compound; space group; system; method; remark; work function [eV]; expt.
hexagonal MgIn5; P-62m; (10-10) surface, 15.1 Å thick; r²SCAN; -; 3.96; -
tetragonal Fe2CoNi; P4/mmm; (110) surface, 8.1 Å thick; LDA; -; 5.09; -
HfTe5; -; S substituting for Te (next to 2 Hf and 1 Te) in a sheet, 10% S; r2SCAN+rVV10; doubtful: the k-mesh, or the interpolation on it, may be too coarse; 4.53; -
V2Cl; C222; (001) surface, 5.7 Å film; LDA; -; 4.96; -
MoN; P63/mmc; (10-10) surface, 7.4 Å film; r2SCAN+D3(BJ)-ATM; -; 4.77; MoN (phase not stated): work function = 5.33 eV (capacitor top electrode material)
B1 LaTe; -; (001) surface, 6.4 Å thick; PBE+D3(BJ); -; 3.18; -
Pd2GeSi; Pmn21; (100) surface, 7.0 Å film; PBEsol; -; 4.63; -
face-centered cubic Au; -; (001) surface, 10.3 Å thick; r²SCAN; -; 5.04; work function = 5.47 eV (fcc, single crystal, (001) face)
monoclinic Ti3TaNi2Al6; P2/m; (100) surface, 20.2 Å thick; PBEsol; -; 4.79; -
orthorhombic ordered Ta0.5Nb0.5P; Pmm2; (010) surface, 11.6 Å thick; r²SCAN; -; 4.67; -
monoclinic WP2; C2/m; (100) surface, 3.7 Å thick; PBE; -; 4.69; -
L12 ScIr3; Pm-3m; (111) surface, 4.5 Å thick; r²SCAN; -; 4.35; -
orthorhombic Ru3Ir; Imm2; (100) surface, 5.4 Å thick; PBE; -; 4.67; -
trigonal Te; -; (0001) surface, 4.0 Å thick; LDA; -; 4.32; Te (P3121): work function = 4.7 eV (contact potential)
TiGeSi; -; (010) film, about 9 Å thick (on the ordered crystal's own axes), with V for the outermost Ge; r²SCAN; doubtful; 4.25; -
Co2AsSb; Cm; (010) surface, 16.4 Å film; LDA; -; 5.01; -